Calculated properties

Crystal & Symmetry & Case & Functional & Remark & Result \\
\hline
(110)-oriented zinc molybdate surface & P2/c, monoclinic & 3.6 Å thick film & r2SCAN meta-GGA & - & VBM depth below vacuum 7.9 eV \\
Sr2Pd6Cu3Ag & P-6m2 & - & BEEF-vdW & - & electronic DOS in a window of about ±0.4 eV centered on the Fermi energy 0.446 states/eV per atom; ΔE$_{mix}$ vs. P6/mmm SrPd$_3$Cu$_2$ and P6/mmm SrPd$_3$Ag$_2$ 10.01 meV per atom \\
GaAl5P2As4 & P3m1 & - & DFT-LDA & - & computed largest eigenvalue gap in the neighborhood of the Fermi level 1.349 eV; computed energy gap between occupied and unoccupied states 1.349 eV \\
SnZnSSe & - & freestanding sheet & HISS & - & computed largest eigenvalue gap in the neighborhood of the Fermi level 2.751 eV; computed energy gap between occupied and unoccupied states 2.751 eV \\
Pd$_2$Si$_5$GeP$_4$ & P1, triclinic & - & DFT (PBEsol) & - & computed band gap E$_g$ 0.0 eV \\
InGa6PN3Sb3 & Cm & - & PET-OMat-S (machine-learned potential) & - & G$_{Hill}$ 29.62 GPa; Young's modulus E in the Hill approximation 77.77 GPa; frequency of the highest optical mode at Γ in the computed cell 518.4 cm⁻¹; polycrystalline Poisson's ratio ν (Hill average) 0.313; longitudinal sound speed in the polycrystalline material 4.311 km/s; transverse wave speed c$_T$ in a polycrystalline solid 2.250 km/s \\
ZrP$_2$O$_6$F$_2$ & P$\bar{3}$, trigonal & neutral native F interstitial (F$_\text{i}$), supercell size: 33 atoms & rev-vdW-DF2 & doubtful: the moment doesn't fit the electron count, so bands are partly filled on this k-mesh & cell spin magnetic moment 0.561 μB; maximum site-projected spin moment 0.050 μB \\
(100)-oriented Ti$_2$Nb$_5$Mo surface & I4/mmm, tetragonal & 4.6 Å thick film & SOGGA & - & WF 4.4 eV \\